Calculated properties

When the reaction MoO2Cl2 → MoO2Cl(H)* + Cl* (addition of the surface's O-H to its oxo ligand, with what it took from the surface in brackets, in which further bonds part too) on aminated (001) surface of monoclinic HfO2 with bridging NH2 and OH densities of 3.8 and 3.8 nm⁻², respectively (A = 1.06 nm² per cell) is calculated with r2SCAN+rVV10 (remark: not checked against measurements; other bonds change too; the slab has a lower form), the adsorbed-product state energy with respect to the isolated reactants is -1.78 eV.
When the reaction Si-H* + RuCp2 → Si-Ru(C5H5)* + CpH (RuCp2 = bis(cyclopentadienyl)ruthenium) on SiO2(101) in the α-cristobalite phase functionalized with Si-H groups at 4.9 nm⁻² (A = 1.63 nm² per cell) is calculated with optB88-vdW//r2SCAN+rVV10 (remark: not checked against measurements), the adsorbed-product state energy with respect to the isolated reactants is 1.48 eV, the ΔEr for non-interacting reactants going to non-interacting products is 2.21 eV and the energy required to desorb the gaseous product is 0.73 eV.
When the reaction [C3H3N2]* + Ru(EtCp)2 → EtCp* + [C3H3N2]Ru(EtCp)* (Ru(EtCp)2 = bis(ethylcyclopentadienyl)ruthenium) at a full inhibitor layer of imidazole (bound by imidazole → C3H3N2* + ½ H2; 3.9 per nm²), less one molecule per cell, on bare TiN(100) (1.78 nm² cell) is calculated with rev-vdW-DF2//r2SCAN+rVV10 (remark: not checked against measurements), the adsorbed-product state energy with respect to the isolated reactants is 0.10 eV.
We ran optB88-vdW//r2SCAN+rVV10 on the reaction MoO2Cl2 → MoOCl2* + O* at a full inhibitor layer of pyridine (bound by pyridine → C5H4N* + ½ H2; 4.6 per nm²) on clean (110) surface of molybdenum (A = 1.54 nm² per cell) (remark: not checked against measurements; other bonds change too; the inhibitors move aside, over an unknown barrier) and found that its adsorbed-product state energy with respect to the isolated reactants is -2.58 eV.
We ran r2SCAN+rVV10 on the reaction Ru(chd)(CO)3 → Ru(CO)3* + chd* (Ru(chd)(CO)3 = tricarbonyl(1,3-cyclohexadiene)ruthenium) at a full inhibitor layer of 3-hexyne (bound by hexyne → C6H9* + ½ H2; 2.7 per nm²), less one molecule per cell, on clean (111) surface of copper (A = 1.48 nm² per cell) (remark: not checked against measurements; the inhibitors move aside, over an unknown barrier) and found that its adsorbed-product state energy with respect to the isolated reactants is -0.92 eV.
When the reaction C2H5S2* → C2H4 + HS* + S* at a full inhibitor layer of 1,2-ethanedithiol (bound by ethanedithiol → C2H5S2* + ½ H2; 3.2 per nm²) on clean (0001) surface of ruthenium (A = 1.57 nm² per cell) is calculated with RPBE//r2SCAN+rVV10 (remark: r2SCAN+rVV10 missed its lab check on layers' densities and losses; other bonds change too; the products may lie far above their lowest places), the reaction energy before product desorption is -1.85 eV.
We ran optB88-vdW//r2SCAN+rVV10 on the reaction Hacac → acac* + H* (by O-H scission, with the H going to the surface's N; Hacac = acetylacetone (enol)) on bare cubic TaN(100), distorted (1.54 nm² cell) (remark: not checked against measurements; a structure isn't fully relaxed; its electronic state is in doubt; the ideal slab's distortion is peculiar to this cell) and found that its adsorbed-product state energy with respect to the isolated reactants is -3.24 eV.
When the reaction HfCl4 → HfCl3* + Cl* at a full inhibitor layer of 3-hexyne (bound by hexyne + H* → C6H11*; 2.8 per nm²) on wurtzite CoO(0001) with 5.7 bridging OH per nm² (a model of cobalt's native oxide) (1.40 nm² cell) is calculated with HSE06-D3(BJ)//r2SCAN+rVV10 (remark: not checked against measurements; in the adsorbed product the ligand only bridges to the surface), the adsorbed-product state energy with respect to the isolated reactants is -0.67 eV.
We ran HSE06-D3(BJ)//r2SCAN+rVV10 on the reaction O-H* + Ru(EtCp)2 → O-Ru(EtCp)* + EtCpH (Ru(EtCp)2 = bis(ethylcyclopentadienyl)ruthenium) at a full inhibitor layer of butanethiol (bound by BuSH + OH* → C4H9S* + H2O; 4.1 per nm²), less one molecule per cell, on amorphous MoO3 with 4.1 OH per nm² (a model of molybdenum's native oxide) (1.46 nm² cell) (remark: not checked against measurements; a spectator ligand has slipped on or left its metal; its electronic state is in doubt; one patch of a glass that a learned potential made; other bonds change too) and found that its adsorbed-product state energy with respect to the isolated reactants is 1.06 eV.
When the reaction Mo(C6H6)* + H2 → MoH(C6H6·H)* on amorphous TiO2 with 4.1 OH groups per square nanometer and the Mo(C6H6) adsorbate left when Mo(C6H6)2 reacts and C6H6 leaves (A = 1.46 nm² per cell) is calculated with HSE06-D3(BJ)//r2SCAN+rVV10 (remark: not checked against measurements; its electronic state is in doubt; one patch of a glass that a learned potential made; the precursor's own reaction is doubtful; the product is barely a minimum; the reference surface relaxed to a lower form), the adsorbed-product state energy with respect to the isolated reactants is 0.24 eV.
We ran optB88-vdW//r2SCAN+rVV10 on the reaction [C2H6N]* + HfCl4 → Cl* + [C2H6N]HfCl3* at a full inhibitor layer of (dimethylamino)trimethylsilane (bound by SiMe3(NMe2) → SiC3H9* + C2H6N*; 1.2 per nm²) on W(110) + (2×1)-O(3-fold hollow) at θ = 1/2 (A = 1.70 nm² per cell) (remark: not checked against measurements; other bonds change too) and found that its adsorbed-product state energy with respect to the isolated reactants is -1.80 eV and its ΔEr for non-interacting reactants going to non-interacting products is 0.31 eV.
When the reaction Ru(C5H5)* + H2 → RuH* + CpH on β-Si3N4(0001) with 6.0 OH and 6.0 NH per nm², carrying the product of O-H* + RuCp2 → O-Ru(C5H5)* + CpH (A = 1.50 nm² per cell) is calculated with ωB97M-V//r2SCAN+rVV10 (remark: not checked against measurements; the slab has a lower form), the ΔEr for non-interacting reactants going to non-interacting products is 2.49 eV.
We ran r2SCAN+rVV10 on the reaction Ru(PhEt)(Et-chd) → Ru(PhEt)* + Et-chd (with further changes of bonds; Ru(PhEt)(Et-chd) = (1-ethyl-1,4-cyclohexadiene)(ethylbenzene)ruthenium) on 4H-SiC(0001) with each outermost Si atom capped by a single OH (A = 0.98 nm² per cell) (remark: not checked against measurements; on the hexagonally stacked one of this polytype's two terraces; other bonds change too) and found that its ΔEr for non-interacting reactants going to non-interacting products is 1.78 eV.
When the reaction Ge-H* + B2H6 → Ge-B2H5* + H2 on (2×1)-reconstructed Si0.5Ge0.5(100) with each dimer atom capped by one H (A = 1.22 nm² per cell) is calculated with r2SCAN+rVV10 (remark: not checked against measurements; one random arrangement of the alloy; other bonds change too), the adsorbed-product state energy with respect to the isolated reactants is -0.03 eV, the ΔEr for non-interacting reactants going to non-interacting products is 0.01 eV and the energy required to desorb the gaseous product is 0.03 eV.
We ran r2SCAN+rVV10 on the reaction Si-H* + MoCl5 → Si-Cl* + MoHCl4 at a full inhibitor layer of (dimethylamino)trimethylsilane (bound by SiMe3(NMe2) + H* → SiC3H9* + C2H7N; 3.4 per nm²), less one molecule per cell, on Si(100)-(2×1), with one OH and one H on each dimer, and every OH on the same side of the row (1.18 nm² cell) (remark: not checked against measurements) and found that its adsorbed-product state energy with respect to the isolated reactants is -0.80 eV and its ΔEr for non-interacting reactants going to non-interacting products is -0.21 eV.
We ran r2SCAN+rVV10 on the reaction Ru(dmpd)* + H2 → RuH* + Hdmpd on hydroxylated monoclinic ZrO2(-111), with 4.5 bridging OH per nm², carrying the product of O-H* + Ru(dmpd)2 → O-Ru(dmpd)* + Hdmpd (A = 1.33 nm² per cell) (remark: not checked against measurements; a structure isn't fully relaxed; the precursor's own reaction is doubtful) and found that its ΔEr for non-interacting reactants going to non-interacting products is 3.31 eV and its energy required to desorb the gaseous product is 3.21 eV.
We ran rev-vdW-DF2//r2SCAN+rVV10 on the reaction Ru(EtCp)* + H2 → RuH* + EtCpH on AlN(0001), with NH2 on three in four of the top Al atoms and NH3 on the rest, carrying the product of N-H* + Ru(EtCp)(NC4H4) → N-Ru(EtCp)* + pyrrole (A = 1.00 nm² per cell) (remark: not checked against measurements; the polar slab has an unscreened field; the precursor's own reaction is doubtful) and found that its adsorbed-product state energy with respect to the isolated reactants is 1.05 eV, its ΔEr for non-interacting reactants going to non-interacting products is 3.21 eV and its energy required to desorb the gaseous product is 2.16 eV.